Simulation summary

Task: estimate the HSE06 result for CuIn2PS2 in I-4m2, No. 119.
Answer: calculated band gap 0.98 eV